DFT results

When CuTbPbSe<sub>3</sub> (space group Pnma) is calculated with DFT (r2SCAN), the bulk modulus K is 52 GPa. When Au<sub>2</sub>Mg<sub>2</sub>Ba (space group I4/mmm) is calculated with DFT (r2SCAN), the C11 is 69.5 GPa, the C12 is 38.6 GPa, the C13 is 38.5 GPa, the C33 is 65.0 GPa, the C44 is 22.7 GPa and the C66 is 20.5 GPa. We ran DFT (r2SCAN) on Al<sub>6</sub>PtY<sub>2</sub>Ge<sub>4</sub> (space group R-3m) and found that its heat of formation is -0.6 eV atom⁻¹. When K<sub>3</sub>CmO<sub>3</sub> (space group Imma) is calculated with DFT (r2SCAN), the avg. Bader vol. (K) is 21.7 Å³, the average QTAIM atomic volume of Cm is 21.9 Å³ and the avg. Bader vol. (O) is 18.6 Å³. We ran DFT (r2SCAN) on TaCrAgS<sub>4</sub> (space group Imma) and found that its Cr spin moment magnitude (with SOC) is 2.95 μ_B, its Ta spin moment magnitude (with SOC) is 0.21 μ_B and its net spin moment with SOC is 3.46 μB per formula unit. We ran DFT (r2SCAN) on GaScCa (space group Pnma) and found that its electric field gradient (EFG) V<sub>zz</sub> at calcium nuclei is -0.86 ×10²¹ V/m², its η<sub>Q</sub>(Ca) is 0.76, its abs(C<sub>Q</sub>) for Ca is 0.851 MHz, its highest Ca NQR frequency is 0.171 MHz, its electric field gradient (EFG) V<sub>zz</sub> at scandium nuclei is 1.44 ×10²¹ V/m² and its η<sub>Q</sub>(Sc) is 0.46. We ran r2SCAN+rVV10 on C<sub>13</sub>H<sub>10</sub>O<sub>4</sub> (space group P-1) and found that its heat of formation is -0.3 eV atom⁻¹. When Zn<sub>6</sub>La<sub>2</sub>Ge<sub>3</sub> (space group P-62m) is calculated with DFT (r2SCAN), the real part ε<sub>1</sub> of the complex permittivity for 633 nm light is 15 and the imaginary permittivity ε″ at 633 nm is 36. When wurtzite BeSe is calculated with DFT (r2SCAN), the in-plane electron effective mass m*<sub>ab</sub> is 0.48 m_e and the electron effective mass along [001] is 0.29 m_e. When Zn<sub>2</sub>AuTi<sub>2</sub> (space group P4/mbm) is calculated with DFT (r2SCAN), the magnetic moment per atom is 0.0 μB/atom. We ran DFT (r2SCAN) on CuLi<sub>3</sub>P<sub>3</sub> (space group C2/m) and found that its real part ε<sub>1</sub> of the complex permittivity for 633 nm light is 7.9 and its imaginary permittivity ε″ at 633 nm is 4.4. We ran DFT (r2SCAN) on Ce<sub>2</sub>SbS<sub>5</sub>Br (space group P2<sub>1</sub>/c) and found that its nearest-neighbour spacing d(S–S) is 2.08 Å, its Sb–S nearest-neighbor distance is 2.41 Å, its Ce–S nearest-neighbor distance is 2.94 Å and its Ce–Br nearest-neighbor distance is 3.07 Å. When Mg5InSn6 (space group Immm) is calculated with DFT (r2SCAN), the C<sub>abs</sub>/V of a small sphere in water (400–700 nm) is 8.1 μm²/μm³ and the C<sub>abs</sub>/V of a small sphere in water (700–1350 nm) is 2.0 μm²/μm³. When VCrO<sub>4</sub> (space group P2<sub>1</sub>) is calculated with r2SCAN+U, the C11 is 304 GPa, the C12 is 148 GPa, the C13 is 108 GPa, the C22 is 232 GPa, the C23 is 116 GPa and the C33 is 350 GPa. We ran r2SCAN+U on Mn<sub>2</sub>F<sub>7</sub> (space group C2/m) and found that its magnetic moment per atom is 0.8 μB/atom. When FePd6Ag (space group P4/mmm) is calculated with DFT (r2SCAN), the bulk modulus K is 170 GPa.